Ta3AlC (Pm-3m) / SevenNet-l3i5 (machine-learned potential) / lowest zone-center optical phonon frequency (negative if imaginary): 84.22 cm^-1
CrIn2TiO6 (P-6m2) / PET-OMat-S (machine-learned potential) / lowest zone-center optical phonon frequency (negative if imaginary): 75.90 cm^-1